Calculated properties

Task: estimate the r2SCAN+rVV10 result for a SrS2(112)/MoSe2(0001) junction.
Answer: work of separation 0.429 J/m², shortest distance across 2.94 Å and interface dipole -0.361 eV